Compound, Case, Functional, Remark, "O K-edge XANES onset shift (same atom, with defect minus without) [eV]", "ΔE_centroid (O K-edge XAS, relative to the same atom without the defect) [eV]"
amorphous In-Zn oxide (In:Zn = 1:1), "O atom (of a hydroxyl; neighbours Zn at 2.03 Å (which has 5 O), In at 2.27 Å (6 O), In at 2.36 Å (5 O); H at 0.984 Å; 0.98 Å from the defect) at interstitial H (charge +1; as a hydroxyl; nearest metals Zn at 2.5 Å, Zn at 2.6 Å, Zn at 2.6 Å, In at 2.6 Å and In at 2.8 Å)", LAK with a full core hole on r²SCAN geometries, such values missed their lab check; a learned potential made the glass, 1.76, 1.15
amorphous In-Ga-Zn oxide (In:Ga:Zn = 10:1:1), "O atom (neighbours In at 2.07 Å (which has 4 O), In at 2.14 Å (5 O), In at 2.17 Å (5 O); 2.42 Å from the defect) at an O vacancy (charge 0; the missing O was bonded to 4 In; nearest metals In at 1.8 Å, In at 2.0 Å, In at 2.4 Å, In at 2.7 Å and In at 3.9 Å)", r²SCAN with a full core hole, such values missed their lab check; a learned potential made the glass, -0.40, -0.26